First-principles data

compound & system & functional & result \\
\hline
gaseous MnF4 & name: manganese tetrafluoride & ωB97X-D3(BJ) & Hirshfeld atomic charge of Mn 0.71 e; minimum Hirshfeld atomic charge q(F) -0.21 e; most positive Hirshfeld charge on a single F atom -0.15 e; unpaired spin population on manganese from Hirshfeld analysis 2.62; min. Hirshfeld spin on one F atom 0.06; highest F Hirshfeld spin population 0.12 \\
gaseous MnOCl & name: chlorooxomanganese & ωB97X-D3(BJ) & Hirshfeld atomic charge of Mn 0.59 e; Hirshfeld atomic charge of O -0.30 e; Hirshfeld atomic charge of Cl -0.29 e; unpaired spin population on manganese from Hirshfeld analysis 4.59; unpaired spin population on oxygen from Hirshfeld analysis -0.69; unpaired spin population on chlorine from Hirshfeld analysis 0.11 \\
gaseous Mn(EtCp)2⁺ & triplet, cation of: bis(ethylcyclopentadienyl)manganese & ωB97X-D3(BJ) & Hirshfeld atomic charge of Mn 0.26 e; Hirshfeld charge on each ethylcyclopentadienyl ligand 0.37 e; unpaired spin population on manganese from Hirshfeld analysis 2.06; Hirshfeld spin population on each ethylcyclopentadienyl ligand -0.03 \\
gaseous MnOBr2 & name: dibromooxomanganese & ωB97X-D3(BJ) & Hirshfeld atomic charge of Mn 0.45 e; Hirshfeld atomic charge of O -0.20 e; Hirshfeld charge on each Br atom -0.12 e; unpaired spin population on manganese from Hirshfeld analysis 3.07; unpaired spin population on oxygen from Hirshfeld analysis -0.20; Hirshfeld atomic spin population of each Br 0.07 \\
gaseous Mn(EtCp)2⁻ & singlet, anion of: bis(ethylcyclopentadienyl)manganese & ωB97X-D3(BJ) & Hirshfeld atomic charge of Mn 0.00 e; Hirshfeld charge on each ethylcyclopentadienyl ligand -0.50 e \\
gaseous Mn(CO)⁺ & septet, cation of: carbonylmanganese & ωB97X-D3(BJ) & Hirshfeld atomic charge of Mn 0.78 e; Hirshfeld charge of the carbonyl ligand 0.22 e; unpaired spin population on manganese from Hirshfeld analysis 5.90; carbonyl ligand Hirshfeld spin population 0.10 \\
gaseous MnH(CO)⁻ & quartet, anion of: carbonylhydridomanganese & ωB97X-D3(BJ) & Hirshfeld atomic charge of Mn -0.30 e; Hirshfeld atomic charge of H -0.26 e; Hirshfeld charge of the carbonyl ligand -0.44 e; unpaired spin population on manganese from Hirshfeld analysis 3.59; unpaired spin population on hydrogen from Hirshfeld analysis -0.01; carbonyl ligand Hirshfeld spin population -0.58 \\
gaseous MnMe(CO)2⁺ & sextet, cation of: dicarbonyl(methyl)manganese & ωB97X-D3(BJ) & Hirshfeld atomic charge of Mn 0.61 e; Hirshfeld charge of the methyl ligand -0.12 e; Hirshfeld partial charge on each coordinated CO 0.25 e; unpaired spin population on manganese from Hirshfeld analysis 4.72; spin population on the CH₃ ligand from Hirshfeld analysis 0.12; spin population of each coordinated CO from Hirshfeld analysis 0.08 \\
gaseous Mn(MeCp)⁺ & sextet, cation of: (methylcyclopentadienyl)manganese & ωB97X-D3(BJ) & Hirshfeld atomic charge of Mn 0.78 e; q_Hirshfeld(MeCp) 0.22 e; unpaired spin population on manganese from Hirshfeld analysis 4.64; Hirshfeld-partitioned spin population of the methylcyclopentadienide ligand 0.36 \\
gaseous MnF2⁻ & quintet, anion of: manganese difluoride & ωB97X-D3(BJ) & Hirshfeld atomic charge of Mn -0.15 e; Hirshfeld charge on each F atom -0.43 e; unpaired spin population on manganese from Hirshfeld analysis 3.89; Hirshfeld atomic spin population of each F 0.06 \\
gaseous MnO2⁻ & quintet, anion of: manganese dioxide & ωB97X-D3(BJ) & Hirshfeld atomic charge of Mn 0.16 e; Hirshfeld charge on each O atom -0.58 e; unpaired spin population on manganese from Hirshfeld analysis 3.90; Hirshfeld atomic spin population of each O 0.05 \\
gaseous MnMe⁺ & sextet, cation of: methylmanganese & ωB97X-D3(BJ) & Hirshfeld atomic charge of Mn 0.97 e; Hirshfeld charge of the methyl ligand 0.03 e; unpaired spin population on manganese from Hirshfeld analysis 4.97; spin population on the CH₃ ligand from Hirshfeld analysis 0.03 \\
gaseous MnH(CO)5⁻ & doublet, anion of: pentacarbonylhydridomanganese & ωB97X-D3(BJ) & Hirshfeld atomic charge of Mn -0.15 e; Hirshfeld atomic charge of H -0.07 e; algebraically smallest Hirshfeld charge of an individual carbon monoxide ligand -0.21 e; maximum Hirshfeld partial charge among the CO ligands -0.14 e; unpaired spin population on manganese from Hirshfeld analysis 0.34; unpaired spin population on hydrogen from Hirshfeld analysis 0.00 \\
gaseous MnF3⁺ & quartet, cation of: manganese trifluoride & ωB97X-D3(BJ) & Hirshfeld atomic charge of Mn 1.05 e; Hirshfeld charge on each F atom -0.02 e; unpaired spin population on manganese from Hirshfeld analysis 2.85; Hirshfeld atomic spin population of each F 0.05 \\
gaseous MnMe(CO)2⁻ & quartet, anion of: dicarbonyl(methyl)manganese & ωB97X-D3(BJ) & Hirshfeld atomic charge of Mn 0.06 e; Hirshfeld charge of the methyl ligand -0.40 e; Hirshfeld partial charge on each coordinated CO -0.33 e; unpaired spin population on manganese from Hirshfeld analysis 3.67; spin population on the CH₃ ligand from Hirshfeld analysis 0.05; spin population of each coordinated CO from Hirshfeld analysis -0.36 \\
gaseous MnI(CO)5⁺ & doublet, cation of: pentacarbonyliodomanganese & ωB97X-D3(BJ) & Hirshfeld atomic charge of Mn 0.03 e; Hirshfeld atomic charge of I 0.10 e; algebraically smallest Hirshfeld charge of an individual carbon monoxide ligand 0.17 e; maximum Hirshfeld partial charge among the CO ligands 0.21 e; unpaired spin population on manganese from Hirshfeld analysis 0.76; unpaired spin population on iodine from Hirshfeld analysis 0.28 \\
gaseous Mn(EtCp)⁺ & sextet, cation of: (ethylcyclopentadienyl)manganese & ωB97X-D3(BJ) & Hirshfeld atomic charge of Mn 0.70 e; q_Hirshfeld(EtCp) 0.30 e; unpaired spin population on manganese from Hirshfeld analysis 4.59; Hirshfeld spin population on the ethylcyclopentadienyl ligand 0.41 \\
gaseous MnH(CO)5⁺ & doublet, cation of: pentacarbonylhydridomanganese & ωB97X-D3(BJ) & Hirshfeld atomic charge of Mn 0.07 e; Hirshfeld atomic charge of H 0.00 e; algebraically smallest Hirshfeld charge of an individual carbon monoxide ligand 0.15 e; maximum Hirshfeld partial charge among the CO ligands 0.22 e; unpaired spin population on manganese from Hirshfeld analysis 0.93; unpaired spin population on hydrogen from Hirshfeld analysis -0.01 \\